When AlSc3O6 (R3, no. 146) (uniaxial [0001] strain of +3%) is calculated with AM05 (remark: doubtful), the hole mass (harmonic mean over directions) is 2.140 m_e. We ran PBE on ordered Hf0.6Ti0.4N (I4/mmm, no. 139) and found that its density of states within about 0.2 eV of the Fermi level is 0.379 states/eV per atom. We ran PBEsol on a two-dimensional structure of MgI2 (magnesium iodide) (uniaxial strain of +0.8% in the sheet plane, transverse to the shortest primitive vector) (remark: without LO-TO splitting) and found that its highest zone-center phonon frequency is 289 cm⁻¹. We ran r2SCAN on Ba10InAl10Pb (Pmm2, no. 25) and found that its density is 4.498 g/cm³, its mean distance to the nearest neighbour is 3.186 Å, its lattice constant a is 6.088 Å, its lattice constant b is 11.25 Å, its lattice constant c is 10.59 Å and its mean distance from the Pb site to its 5 nearest neighbours is 3.594 Å. When HfSnTe4 (Imma, no. 74) is calculated with SCAN (remark: doubtful: it includes the strain energy of another functional's geometry), the formation energy is -0.4 eV per atom. When ordered GaAs0.8Sb0.2 (Cm, no. 8) (uniaxial [010] strain of +1.5%) is calculated with PET-OMat-S (machine-learned potential), the volume is 25 Å³ per atom. We ran PBEsol on SrHfZn6Ge3 (P-6, no. 174) (-0.8% (0001) biaxial strain) and found that its volume is 17 Å³ per atom. When ordered Ge0.75Si0.25 (R3m, no. 160) (-2.25% (0001) biaxial strain) is calculated with LDA, the volume is 21 Å³ per atom. We ran GFN1-xTB (tight binding) on ordered Ga0.4Al0.6As (I-4m2, no. 119) (-1.6% (001) biaxial strain) and found that its energy relative to the unstrained cell is 3.028 meV/atom and its mean in-plane stress, positive in tension is -1.375 GPa. When ordered Sc0.6Al0.4N (C2/m, no. 12) is calculated with HSE06, the calculated band gap is 1.8 eV. When Au2Cu (P-3m1, no. 164) (+1.5% (0001) biaxial strain) is calculated with r2SCAN+D4, the density of states within about 0.2 eV of the Fermi level is 0.273 states/eV per atom and the mean Fermi velocity is 11.98 10⁵ m/s. We ran optB88-vdW on a two-dimensional structure of ScSbSeTe2 (biaxially strained in plane by +2.4%) and found that its calculated smallest direct gap is 0.989 eV. When SMoO6 (P4212) is calculated with PBEsol, the formation energy is -1.2 eV per atom. We ran PBE on alpha-CsPbI3 (Pm-3m) and found that its calculated smallest direct gap is 1.419 eV. We ran HSE06@PBE on a two-dimensional structure of SnS2 (tin disulfide) and found that its ionization potential is 7.3 eV. When Co4Ag (C2) (+6.75% shear strain between [100] and [010]) is calculated with PBEsol, the calculated band gap is 0.0 eV.